Computed values

We ran r2SCAN on MoSi₂ in I4/mmm (C11b structure, in tension along [100], other stresses relaxed) and found that its lowest phonon frequency at 10% tensile strain (small-supercell wavevectors, translational modes excluded, negative if imaginary) is 3.87 THz and its lowest phonon frequency at 12.5% tensile strain (small-supercell wavevectors, translational modes excluded, negative if imaginary) is 2.77 THz.
We ran r2SCAN on N in an interstitial position in monoclinic HfO₂ in P2₁/c (charge -1, at a 3-fold site of O, C1 symmetry, local vibrational mode: the only one, mainly a stretch of O-N) (remark: its lab check passed, but had no case like this; the structure may be metastable in r2SCAN) and found that its wave number within the harmonic approximation is 886 cm^-1, its ν̃_harm (¹⁴N → ¹⁵N at the defect's N) is 871 cm^-1 and its harmonic vibrational frequency with ¹⁸O substituted for ¹⁶O at an O site 1.50 Å from the defect N atom is 863 cm^-1.
When thermal ALD of Rh on Rh(111) from Rh(CH2CHCH2)3, then N2O (doses: 10 Pa for 2 s then 100 Pa for 10 s, with 5 s purges) is calculated with a mean-field microkinetic model on r2SCAN+rVV10//rev-vdW-DF2 (worse than guessing on published processes) (remark: this model missed its lab check; the model has no sink for the precursor's carbon, so any that stays limits growth; the slab's lower magnetic state isn't used), the lower bound of the atomic layer deposition temperature window, scanned over 50–400 °C is 300 °C.
We ran r2SCAN ΔSCF on r2SCAN+rVV10 geometries on an O atom (bonded to C, and to Al of the surface) of intact adsorbed acetic acid on clean NiAl(110) surface (coverage 1.08 per nm²) (remark: its lab check passed, but had no case like this; at best metastable, as a reacted form is lower) and found that its O 1s binding energy (referenced to the Fermi level, calibrated to one measured line) is 532.77 eV.
We ran r2SCAN-D4/SMD//B3LYP-D4 on the breaking of the Si-O bond in a cluster model of SiO₂, Si(OH)₃-OSi(OH)₃, on reaction with OH⁻ in the aqueous phase (3 further explicit waters, etchant at 1 mol/L, associative path) (remark: this method missed its lab check; the change with temperature is unreliable) and found that its log10(k_Eyring/s⁻¹) per bond at 80 °C with 1 mol/L etchant is 5.3.
When an O atom (bonded to 2 Si at 1.58 to 1.82 Å with an angle of 89°; 2.4 Å from the defect's centre; 2.3 Å into the amorphous SiO2 from the interface) at interstitial O (charge -2; 4.1 Å into the amorphous SiO2 from the interface) in a stack of layer of (100)-oriented o-HfO₂ with an amorphous SiO₂ underlayer is calculated with PBEsol ΔSCF on HSE06 geometries (remark: atoms' shifts narrowly missed their lab check; one small model of the interface; atoms move off their sites; includes this model's interface dipole; not converged with the cell's size), the core-level O 1s binding-energy shift (relative to the mean line inside the orthorhombic HfO2 without the defect) is -1.13 eV and the initial-state part of the O 1s shift (relative to the mean line inside the orthorhombic HfO2 without the defect) is -2.30 eV.
We ran HSE06 on r2SCAN geometries on a Ga atom (bonded to 4 O at 1.76 to 2.08 Å) in amorphous InGaZnO4 of low density (5.24 g/cm³) (defect-free, quenched sample 3) (remark: such values missed their lab check; a learned potential made the glass) and found that its ⁷¹Ga NMR quadrupolar coupling parameter C_Q is 38.5 MHz.
We ran HSE06-D3(BJ)//r2SCAN+rVV10 on the ligand transfer F* + SiCl4 → Cl* + SiFCl3, which hands Cl to a top Sn atom (originally bonded to 6 F) on SnF₄ (001) surface (1.65 nm² cell) (remark: not checked against measurements) and found that its adsorption energy before reaction (negative if bound) is -0.33 eV, its overall reaction energy, separated reactants to separated products is -0.86 eV, its energy of the adsorbed product state with respect to the separated reactants is -1.26 eV and its energy change on desorption of the gaseous product is 0.40 eV.
We ran PBEsol on layered hexagonal (held flat) ZnO with Cd on 41.7% of the cation sites (stress-free, one quasi-random Zn28Cd20O48 cell) (remark: not checked against measurements) and found that its lattice constant a is 3.583 Å and its unit-cell parameter c is 4.629 Å.
We ran r2SCAN-D4//ωB97X-D3(BJ) on ion-pair production in the gas phase (e + GaCl₂(NH₂) → GaCl₂⁺ + NH₂⁻ + e) (remark: not checked against measurements) and found that its thermochemical threshold at 0 K is 11.20 eV.
We ran r2SCAN+rVV10 on a C atom (bonded to H, N and C, and to Cu of the surface; one of 2 alike) of intact adsorbed pyridine on clean Cu(100) (coverage 0.99 per nm²) and found that its interatomic distance between bonded C and H atoms is 1.09 Å, its interatomic distance between bonded C and N atoms is 1.37 Å, its C–C bond length is 1.41 Å, its d(C–Cu_surf) is 2.22 Å and its height above the topmost non-hydrogen atom of the adsorbate-free surface is 2.1 Å.
When Sb on Mo's site in 2H-MoSe2 in P63/mmc is calculated with HSE06, the nearest-neighbor Sb-Se distance (charge state 0) is 2.61 Å, the Sb displacement from the ideal lattice site, charge state 0 is 0.18 Å, the nearest-neighbor Sb-Se distance (charge state -1) is 2.61 Å, the Sb displacement from the ideal lattice site, charge state -1 is 0.23 Å, the nearest-neighbor Sb-Se distance (charge state -2) is 2.66 Å and the Sb displacement from the ideal lattice site, charge state -2 is 0.05 Å.
When a silicon dangling bond back-bonded to three carbon atoms near the interface of SiO₂ on the polar basal faces of 4H-SiC (model #3) (0.6 Å into the 4H-SiC from interface 1, the Si face, (0001), of 4H-SiC against SiO2, total charge 0, reaction: Si• + H2 → Si-H + H) is calculated with HSE06 (remark: one path at one site in one model; the released atom ends up bonded, not free; the reactants have a lower arrangement; this method missed its lab check), the IS energy referenced to the separated reactants, neutral dangling bond and gas-phase H₂ is 0.27 eV.
We ran PBE0-D3(BJ)//ωB97X-D3(BJ) on the gas-phase ion-pair formation e⁻ + HfMeF → HfMe⁺ + F⁻ + e⁻ (remark: not checked against measurements; the spin-orbit correction may lower a closed shell slightly too much) and found that its thermochemical threshold at 0 K is 9.80 eV.
We ran r2SCAN on polar orthorhombic HfO₂ (space group Pca2_1) with compensating V_O on 3.12% of O sites and Sr on 6.25% of cation sites, the dopants filling adjacent cation planes normal to the b axis in turn (stress-free, Hf30Sr2O62 cell) and found that its ⟨ε^S⟩, static relative permittivity is 22.4, its ε11^S (static, a = long axis) is 20.8, its static relative permittivity εr along the b axis at constant strain is 22.7 and its polar-axis (c) static dielectric constant, strain-clamped is 23.6.
We ran transition-state theory on r2SCAN+rVV10 on the reaction Si-H + H2O → Si-OH + H2 of one molecule with one Si-H bond in a-SiN:H with 20 at.% H (Si₄₄N₆₂H₂₆ model) (at one 1.47 Å bond picked as typical, with the attacked Si bonded to 1 H and 3 N, and the leaving H to 1 Si) (remark: not checked against measurements; the glass is a bond-switching model; no tunnelling or back reaction) and found that its log10 of the attempt frequency in s⁻¹ at 25 °C, including the zero-point energy factor is 14.9, its lg k at 400 °C (rate constant k in s⁻¹, reactant molecule already beside the bond) is -3.4, its decadic logarithm of the rate in s⁻¹, normalised per bond, with the dissolved molecules in equilibrium with 1 bar of gas at 400 °C is -5.7, its log10 of the attempt frequency in s⁻¹ at 400 °C, including the zero-point energy factor is 13.5, its lg k at 900 °C (rate constant k in s⁻¹, reactant molecule already beside the bond) is 3.4 and its decadic logarithm of the rate in s⁻¹, normalised per bond, with the dissolved molecules in equilibrium with 1 bar of gas at 900 °C is -1.1.
We ran r2SCAN on threefold-coordinated Ge atom bonded to two Ge and one O, close to the Al₂O₃/Ge(001) interface (0.3 Å into the Ge from interface 2, the lower (001) face of Ge against Al2O3, total charge 0, reaction: Ge• + H2 → Ge-H + H) (remark: one path at one site in one model; the released atom ends up bonded, not free; an end point may not be fully relaxed; the path dips below its start; not checked against measurements) and found that its reaction energy, ΔE is 0.28 eV.
When the reaction H2* → 2 H* on Ir(111) precovered with 1.9 CH2CHCH2 per nm² (1.03 nm² cell) is calculated with optB88-vdW//rev-vdW-DF2 (remark: the same calculation in rev-vdW-DF2 missed its lab check on clean surfaces' barriers; the saddle is mainly another motion than the bond's breaking; the clean surface's value is doubtful), the transition-state energy relative to that on the clean surface, both referenced to the gas phase is 0.06 eV.
When Na adatom on a free-standing 1H-NbS₂ monolayer containing a single top-layer S vacancy is calculated with rev-vdW-DF2 (remark: not checked against measurements), the penetration barrier from above, relative to the landing site is 4.27 eV and the out-of-plane diffusion barrier across the sheet from the bottom side, from the landing site is 4.39 eV.
We ran ωB97M-V//ωB97X-D3(BJ) on gaseous ZrCl3(NH2) (name: amidotrichlorozirconium) (remark: not checked against measurements) and found that its vertical ionization energy is 10.49 eV, its adiabatic ionisation potential (AIP) is 9.77 eV, its EA_vert is 0.57 eV, its EA_ad is 1.10 eV and its first VDE of the corresponding monoanion is 1.67 eV.
We ran r2SCAN+rVV10//rev-vdW-DF2 on the reaction Al(N(CH3)2)Cl* → AlCl* + N(CH3)2* on Al-terminated θ-CuAl2(001) (remark: the same calculation in rev-vdW-DF2 missed its lab check; the surface itself rearranges) and found that its activation energy from the adsorbed reactant is 1.26 eV.
When the reaction Ru(tmm)(CO)3 → Ru(tmm)(CO)2* + CO (Ru(tmm)(CO)3 = tricarbonyl(trimethylenemethane)ruthenium) at a full inhibitor layer of (dimethylamino)trimethylsilane (bound by SiMe3(NMe2) + H* → SiC3H9* + C2H7N; 0.7 per nm²) on amorphous SiO₂ with a methylated surface, used as a model of SiOCH, having 2.8 Si-CH₃ and 1.4 OH per square nanometer (1.45 nm² cell, gas at 10 Pa) is calculated with transition-state theory on HSE06-D3(BJ)//r2SCAN+rVV10 (remark: not checked against measurements; one patch of a glass that a learned potential made; the slab may have a lower form; with estimated vibrations), the Arrhenius parameter Ea for the rate constant from the adsorbed state at 250 °C is 1.90 eV, the log10 of the first-order rate constant for reaction of the adsorbed species, in s⁻¹, at 250 °C is -5.3, the log10 of the reverse rate constant in s⁻¹ at 250 °C is 10.2, the Ea,des of the gaseous product at 250 °C (Arrhenius) is 0.23 eV, the decadic logarithm of the rate constant for release of the gaseous product from the surface in s⁻¹ at 250 °C is 11.8 and the log10 of the reaction probability at 250 °C is -17.9.
We ran HSE06 on r2SCAN geometries on an O atom (bonded to 3 In and 1 Ga; to 2 In and 1 Ga without the defect; 2.92 Å from the defect) at interstitial H (charge -1; as a hydroxyl; nearest metals In at 2.6 Å, In at 2.6 Å, In at 2.7 Å, Ga at 2.8 Å and In at 2.8 Å) in amorphous phase of In-Ga-Zn-O with 2:2:1 cation stoichiometry (remark: such values missed their lab check; a learned potential made the glass; it may ionize in a larger cell; metals trap two of the electrons, and in HSE06 such forms are almost never as stable as charge +1) and found that its ¹⁷O quadrupole coupling C_Q (eQV_zz/h) is -3.03 MHz.
We ran r2SCAN-D4//PBE0-D3(BJ) on the gas-phase reaction InF3 + NH3 → InF2(NH2) + HF (remark: not checked against measurements) and found that its reaction enthalpy ΔHr at T = 298 K is 30.1 kJ/mol.
When Hf on the Ga site in alpha-Ga₂O₃ (charge +1, no free-carrier scattering, 1e20 defects/cm³) is calculated with HSE06 (partly with r2SCAN force constants) + T-matrix and Boltzmann transport (remark: the same calculation in r2SCAN missed its lab check on dopants that give free carriers), the average mass-only phonon-defect scattering rate at 1.5 THz is 0.87 ns⁻¹, the average mass-only phonon-defect scattering rate at 2 THz is 4.3 ns⁻¹, the average mass-only phonon-defect scattering rate at 3 THz is 93 ns⁻¹, the average mass-only phonon-defect scattering rate at 4 THz is 60 ns⁻¹, the average mass-only phonon-defect scattering rate at 6 THz is 42 ns⁻¹ and the average mass-only phonon-defect scattering rate at 8 THz is 38 ns⁻¹.
When Gd,Ti-codoped t-ZrO₂ (P42/nmc) with 6.25% Gd and 3.12% Ti on the cation sublattice and 1.56% of O sites vacant for charge compensation (stress-free, one quasi-random Zr29Gd2TiO63 cell) is calculated with HSE06 (remark: not checked against measurements), the short lattice constant of the pseudocubic cell is 5.099 Å, the median of the three pseudocubic lattice parameters is 5.099 Å and the max(apc, bpc, cpc) is 5.179 Å.
We ran optB88-vdW//rev-vdW-DF2 on the reaction Ru(dmpd)* + O* → Ru(CH3C(CH2)CHC(CH2)CH2)* + OH* on Ru(10-15) (dmpd: 2,4-dimethylpentadienyl) (remark: this method puts whole depositions too far uphill) and found that its ΔEr (each adsorbed species calculated separately) is 0.25 eV.
We ran transition-state theory on CCSD(T)//PBE0-D3(BJ) on the gas-phase reaction SnMe3(OiPr) → SnHMe3 + Me2CO (remark: not checked against measurements) and found that its log10 of the HPL rate constant k∞ in s⁻¹ at 200 °C is -9.7, its log10 of the HPL rate constant k∞ in s⁻¹ at 300 °C is -5.7 and its log10 of the HPL rate constant k∞ in s⁻¹ at 400 °C is -2.9.
We ran rev-vdW-DF2//PBE0-D3(BJ) on the gas-phase reaction Al(CH3CH(CH2)CH3)Cl2 → AlHCl2 + CH3C(CH2)CH3 (remark: the same calculation in ωB97M-V missed its lab check on main-group barriers; the saddle lies below the separated products) and found that its single-step activation enthalpy at 298 K is 100.4 kJ/mol.
When an O atom (bonded to 2 In and 1 Ga; 3.68 Å from the defect) at interstitial H (charge +1; as a hydroxyl; nearest metals In at 2.5 Å, Ga at 2.6 Å, In at 2.7 Å, In at 2.7 Å and In at 2.8 Å) in amorphous phase of In-Ga-Zn-O with 3:1:1 cation stoichiometry is calculated with LAK on r2SCAN geometries (remark: such values missed their lab check; a learned potential made the glass), the ¹⁷O quadrupole coupling C_Q (eQV_zz/h) is 4.05 MHz.
When Mn on the Si site in beta-N₄Si₃ in P6₃/m (charge 0, spin 3/2, about Cs symmetry, nucleus: Mn with 4 N at 1.80 to 1.85 Å, part of the defect and with the most spin) is calculated with PBEsol on HSE06 geometries (remark: not checked against measurements), the e²Qq/h (⁵⁵Mn) is -83.0 MHz.
When W(CO)₆ adsorbed on silicon (100)-(2×1) terminated with one Cl per dimer atom (coverage 0.85 per nm², intact) is calculated with HSE06-D3//r2SCAN+rVV10 (remark: not checked against measurements), the E_ads (negative for stable adsorption) is -0.37 eV.